Calculated properties

AgAuSn(1 0 0) in I4mm, 5.5 Å film by PBEsol → surface energy γ 0.8 J m-2
1T-SnSe2 in P-3m1, sheet, 2 layers by PBE+D3(BJ) → average distance from each atom to its closest neighbor 2.725 Å, geometric thickness (center to center of the outermost atoms) 9.202 Å, average interlayer spacing 6.010 Å
NbWS2Se2 in Cm, freestanding sheet, 2 layers by r²SCAN+D3(BJ) → average DOS within approximately ±0.2 eV of the Fermi level 0.464 states/eV per atom
AlGa2B3N6(0 1 0) in Cm, 4.3 Å film by r2SCAN → ionization potential 5.1 eV
Si3CGe2 in Cm, Ge-site As (AsGe) (site 4 of 4), 12.5% As by PBEsol → average DOS within approximately ±0.4 eV of the Fermi level 0.142 states/eV per atom
Hg2TiSe4 in C2 by PBEsol → atomic volume 27 Å³/atom
Al2PAs in Pm, C substituting for P (site 2 of 3), 16.7% C by LDA → calculated largest eigenvalue gap in the neighborhood of the Fermi level 0.844 eV, calculated energy gap between occupied and unoccupied states 0.000 eV
Li3AlGa2S6 in C2 by r²SCAN+D3(BJ)-ATM (remark: doubtful: it includes the strain energy of another functional's geometry) → energy of mixing ΔE_mix (reference states: LiAlS2 and LiGaS2, both in space group P-4m2) 1.596 meV atom⁻¹
Hf2ZrS6 in P-3m1, neutral missing Zr atom (VZr), 36-atom cell by PBE+D3(BJ) (remark: doubtful: the moment doesn't fit the electron count, so bands are partly filled on this k-mesh) → total spin moment m_s of the cell 2.124 μB, max. atomic spin moment m_s 0.205 μB
WMo3 in Cmmm, (010) surface, 4.5 Å film by PBE → surface energy γ 2.8 J m-2
TiNbRu2(1 1 0) in P4/mmm, 6.5 Å film by PBE → work function φ 4.6 eV
InSbSeTe2 in R3m, sheet, 1 layer by revPBE+D3 (remark: doubtful: it includes the strain energy of another functional's geometry) → ΔH_f -0.2 eV per atom